Computed values

Ge5Te6 in R-3, (0001) surface
functional: r2SCAN meta-GGA
ionization energy: 4.62 eV

Zn2BaSb2 in Pnma, No. 62, (101) slab
functional: r2SCAN meta-GGA
ionization energy: 3.42 eV

Sr2GeTe2S2 in P21/m, No. 11, (10-1) slab
functional: r2SCAN+rVV10
ionization energy: 4.30 eV

beta-mercuric chromate, (112) slab, NSP calculation
functional: r2SCAN+rVV10
ionization energy: 7.45 eV

Ca3WO6 (tricalcium tungstate) in P21/c, No. 14, (010) slab
functional: r2SCAN+rVV10
ionization energy: 6.06 eV

CaZn2As2 in P-3m1, (10-11) surface
functional: r2SCAN meta-GGA
ionization energy: 4.01 eV

Sr2MnGaO5 in Ima2, (010) surface
functional: r2SCAN meta-GGA
ionization energy: 5.11 eV

InZnON in Pca21, No. 29, (010) slab
functional: r2SCAN meta-GGA
ionization energy: 5.73 eV

ordered Ba1.5Sr1.5AsN in P63/mmc, No. 194, (11-20) slab
functional: r2SCAN+rVV10
ionization energy: 1.87 eV

Cs2SiB4O9 in C2, No. 5, (100) slab
functional: r2SCAN meta-GGA
ionization energy: 5.62 eV

skippenite (Bi2TeSe2) in R-3m, (0001) surface
functional: r2SCAN+rVV10
ionization energy: 5.85 eV

AlGaZnS4 in I-4, No. 82, (100) slab
functional: r2SCAN meta-GGA
ionization energy: 6.54 eV

Nd2Mo4O15 in P-1, (101) surface
functional: r2SCAN meta-GGA
remark: 4f levels left out
ionization energy: 7.47 eV

KN5 (potassium pentazolate) in Pnma, No. 62, (010) slab
functional: r2SCAN meta-GGA
ionization energy: 5.00 eV

β-gallium oxyhydroxide, (010) slab
functional: r2SCAN meta-GGA
ionization energy: 5.52 eV

W2La2O9 in P-1, No. 2, (100) slab
functional: r2SCAN meta-GGA
ionization energy: 7.38 eV

MgS2O7 (magnesium pyrosulfate) in P-1, No. 2, (01-1) slab
functional: r2SCAN meta-GGA
ionization energy: 8.78 eV

GaLuO3 in P63cm, No. 185, (11-20) slab
functional: r2SCAN meta-GGA
ionization energy: 6.21 eV

HfZn2O4 in C2/m, No. 12, (100) slab
functional: r2SCAN meta-GGA
ionization energy: 6.29 eV

Ca2LaRuO6 in Pc, (010) surface
functional: r2SCAN meta-GGA
ionization energy: 5.29 eV

GaCsO2 in Fd-3m, No. 227, (111) slab
functional: r2SCAN meta-GGA
ionization energy: 3.37 eV

TiMgN2 in R-3m, No. 166, (10-14) slab
functional: r2SCAN+rVV10
ionization energy: 4.35 eV

NaPH2 (sodium dihydrogen phosphide) in C2/c, No. 15, (010) slab
functional: r2SCAN+rVV10
ionization energy: 4.45 eV

HfCs2Te3 in Cmcm, No. 63, (100) slab
functional: r2SCAN meta-GGA
ionization energy: 3.61 eV

CaMnO3 in Pnma, (121) surface
functional: r2SCAN meta-GGA
ionization energy: 6.36 eV

chalcopyrite magnesium silicon arsenide, (110) slab
functional: r2SCAN meta-GGA
ionization energy: 5.47 eV

α-strontium pyrovanadate in P-1, No. 2, (010) slab
functional: r2SCAN meta-GGA
ionization energy: 7.40 eV

CdMg2Te3 in Cc, No. 9, (010) slab
functional: r2SCAN meta-GGA
ionization energy: 5.99 eV

SnPdF6 in R-3, No. 148, (01-12) slab
functional: r2SCAN meta-GGA
ionization energy: 8.71 eV

Sr2GeO4 (strontium orthogermanate) in P21/c, No. 14, (10-1) slab
functional: r2SCAN meta-GGA
ionization energy: 5.76 eV

CaHo2ZrN4 in I-4m2, (100) surface
functional: r2SCAN meta-GGA
remark: 4f levels left out
ionization energy: 3.45 eV

BeHg2Te3 in Imm2, No. 44, (010) slab
functional: r2SCAN meta-GGA
ionization energy: 5.05 eV